{"formula": "amorphous GaZnO_x (Ga/Zn = 2/1)", "case": "Zn atom (bonded to 4 O; 3.93 Å from the defect) at an O vacancy holding one H (charge +1; as H on metal; the missing O was bonded to 3 Ga; nearest metals Ga at 1.8 Å, Ga at 2.0 Å, Ga at 2.3 Å, Zn at 3.2 Å and Ga at 3.3 Å)", "xc": "r²SCAN", "remark": "such values missed their lab check; a learned potential made the glass", "nuclear quadrupole coupling constant C_Q of ⁶⁷Zn [MHz]": 38.7, "electric field gradient asymmetry parameter": 0.30}
{"formula": "low-density a-InGaZnO4 (ρ = 5.24 g/cm³)", "case": "Zn atom (bonded to 4 O at 1.90 to 2.30 Å), sample 6, generated by quenching, no defect introduced", "xc": "r²SCAN", "remark": "such values missed their lab check; a learned potential made the glass", "nuclear quadrupole coupling constant C_Q of ⁶⁷Zn [MHz]": 36.9, "electric field gradient asymmetry parameter": 0.47}
{"formula": "amorphous InGaZnO_x (In/Ga/Zn molar ratio 1/3/6)", "case": "Zn atom (bonded to 5 O at 1.98 to 2.35 Å), sample 3, generated by quenching, no defect introduced", "xc": "r²SCAN", "remark": "such values missed their lab check; a learned potential made the glass", "nuclear quadrupole coupling constant C_Q of ⁶⁷Zn [MHz]": 29.3, "electric field gradient asymmetry parameter": 0.60}
{"formula": "amorphous In-Zn oxide (In:Zn = 1:1)", "case": "Zn atom (bonded to 4 O and 1 H; to 4 O without the defect; 2.17 Å from the defect) at an O vacancy holding one H (charge +1; as H on metal; the missing O was bonded to 1 In and 3 Zn; nearest metals Zn at 1.9 Å, Zn at 2.0 Å, Zn at 2.2 Å, In at 2.4 Å and Zn at 3.0 Å)", "xc": "HSE06 on r²SCAN geometries", "remark": "such values missed their lab check; a learned potential made the glass", "nuclear quadrupole coupling constant C_Q of ⁶⁷Zn [MHz]": -13.9}
{"formula": "amorphous In-Ga-Zn oxide (In:Ga:Zn = 3:1:2)", "case": "Zn atom (bonded to 4 O; 2.91 Å from the defect) at an O vacancy (charge +2; the missing O was bonded to 2 In, 1 Ga and 1 Zn; nearest metals In at 2.1 Å, In at 2.3 Å, Ga at 2.4 Å, Zn at 2.9 Å and Ga at 3.3 Å)", "xc": "HSE06 on r²SCAN geometries", "remark": "such values missed their lab check; a learned potential made the glass; includes a lasting rearrangement of the glass", "nuclear quadrupole coupling constant C_Q of ⁶⁷Zn [MHz]": -33.5}
{"formula": "amorphous InGaZnO_x (In/Ga/Zn molar ratio 1/1/4)", "case": "Zn atom (bonded to 4 O; 2.51 Å from the defect) at interstitial H (charge -1; as H on metal; nearest metals Zn at 1.7 Å, In at 1.9 Å, Zn at 2.5 Å, In at 2.9 Å and Zn at 3.2 Å)", "xc": "LAK on r²SCAN geometries", "remark": "such values missed their lab check; a learned potential made the glass; usually not the lowest form at this charge", "nuclear quadrupole coupling constant C_Q of ⁶⁷Zn [MHz]": -17.5}
{"formula": "amorphous In-Zn oxide (In:Zn = 1:5)", "case": "Zn atom (bonded to 4 O at 2.00 to 2.05 Å), defect-free, quenched sample 1", "xc": "LAK on r²SCAN geometries", "remark": "such values missed their lab check; a learned potential made the glass", "nuclear quadrupole coupling constant C_Q of ⁶⁷Zn [MHz]": -15.2}
{"formula": "amorphous InGaZnO_x (In/Ga/Zn molar ratio 10/1/1)", "case": "Zn atom (bonded to 4 O at 1.92 to 2.06 Å), sample 2, generated by quenching, no defect introduced", "xc": "HSE06 on r²SCAN geometries", "remark": "such values missed their lab check; a learned potential made the glass", "nuclear quadrupole coupling constant C_Q of ⁶⁷Zn [MHz]": 21.0}
{"formula": "amorphous In-Ga-Zn oxide (In:Ga:Zn = 1:3:2)", "case": "Zn atom (bonded to 4 O; 3.82 Å from the defect) at an O vacancy (charge +2; the missing O was bonded to 1 In, 1 Ga and 1 Zn; nearest metals Zn at 2.4 Å, In at 2.9 Å, Ga at 3.2 Å, Ga at 3.3 Å and Ga at 3.4 Å)", "xc": "r²SCAN", "remark": "such values missed their lab check; a learned potential made the glass", "nuclear quadrupole coupling constant C_Q of ⁶⁷Zn [MHz]": 25.0, "electric field gradient asymmetry parameter": 0.79}
{"formula": "amorphous In-Ga-Zn oxide (In:Ga:Zn = 1:4:1)", "case": "Zn atom (bonded to 4 O; 3.42 Å from the defect) at an O vacancy (charge +2; the missing O was bonded to 1 In and 2 Ga; nearest metals Ga at 2.6 Å, In at 2.7 Å, Ga at 3.1 Å, Ga at 3.3 Å and Zn at 3.4 Å)", "xc": "LAK on r²SCAN geometries", "remark": "such values missed their lab check; a learned potential made the glass; includes a lasting rearrangement of the glass", "nuclear quadrupole coupling constant C_Q of ⁶⁷Zn [MHz]": 22.7}
{"formula": "amorphous GaZnO_x (Ga/Zn = 1/5)", "case": "Zn atom (bonded to 4 O; 3.33 Å from the defect) at an O vacancy holding two H (charge 0; as two H on metals; the missing O was bonded to 4 Zn; nearest metals Zn at 1.7 Å, Zn at 1.8 Å, Zn at 2.8 Å, Zn at 2.9 Å and Zn at 3.7 Å)", "xc": "LAK on r²SCAN geometries", "remark": "such values missed their lab check; a learned potential made the glass", "nuclear quadrupole coupling constant C_Q of ⁶⁷Zn [MHz]": 27.0}
{"formula": "amorphous InGaZnO_x (In/Ga/Zn molar ratio 5/1/6)", "case": "Zn atom (bonded to 4 O; 3.16 Å from the defect) at an O vacancy holding one H (charge -1; as H on metal; the missing O was bonded to 1 In, 1 Ga and 1 Zn; nearest metals Ga at 1.6 Å, In at 2.2 Å, Zn at 2.9 Å, In at 3.3 Å and In at 3.5 Å)", "xc": "r²SCAN", "remark": "such values missed their lab check; a learned potential made the glass; it may ionize in a larger cell; metals trap two of the electrons, and in HSE06 such forms are almost never as stable as charge +1; the sign means little, as η is near 1", "nuclear quadrupole coupling constant C_Q of ⁶⁷Zn [MHz]": 10.7, "electric field gradient asymmetry parameter": 0.92}
{"formula": "amorphous Ga-Zn oxide (Ga:Zn = 1:1)", "case": "Zn atom (bonded to 4 O; 3.34 Å from the defect) at interstitial H (charge -1; as H on metal; nearest metals Ga at 1.6 Å, Zn at 2.4 Å, Ga at 3.0 Å, Ga at 3.2 Å and Zn at 3.3 Å)", "xc": "r²SCAN", "remark": "such values missed their lab check; a learned potential made the glass; usually not the lowest form at this charge", "nuclear quadrupole coupling constant C_Q of ⁶⁷Zn [MHz]": 22.1, "electric field gradient asymmetry parameter": 0.79}
{"formula": "amorphous In-Zn oxide (In:Zn = 1:3)", "case": "Zn atom (bonded to 5 O at 1.92 to 2.33 Å), defect-free, quenched sample 3", "xc": "LAK on r²SCAN geometries", "remark": "such values missed their lab check; a learned potential made the glass", "nuclear quadrupole coupling constant C_Q of ⁶⁷Zn [MHz]": 19.6}
{"formula": "amorphous GaZnO_x (Ga/Zn = 1/2)", "case": "Zn atom (bonded to 4 O; 3.69 Å from the defect) at an O vacancy holding two H (charge +2; as one H on metal and a hydroxyl; the missing O was bonded to 2 Ga and 1 Zn; nearest metals Ga at 1.8 Å, Ga at 1.9 Å, Zn at 2.3 Å, Zn at 2.7 Å and Zn at 3.6 Å)", "xc": "HSE06 on r²SCAN geometries", "remark": "such values missed their lab check; a learned potential made the glass", "nuclear quadrupole coupling constant C_Q of ⁶⁷Zn [MHz]": 10.5}
{"formula": "amorphous InGaZnO_x (In/Ga/Zn molar ratio 4/2/3)", "case": "Zn atom (bonded to 4 O; 3.29 Å from the defect) at an O vacancy holding one H (charge -1; as H on metal; the missing O was bonded to 1 In, 1 Ga and 1 Zn; nearest metals Ga at 1.4 Å, In at 1.8 Å, Zn at 2.2 Å, In at 3.2 Å and Zn at 3.3 Å)", "xc": "r²SCAN", "remark": "such values missed their lab check; a learned potential made the glass; it may ionize in a larger cell; metals trap two of the electrons, and in HSE06 such forms are almost never as stable as charge +1", "nuclear quadrupole coupling constant C_Q of ⁶⁷Zn [MHz]": -21.9, "electric field gradient asymmetry parameter": 0.72}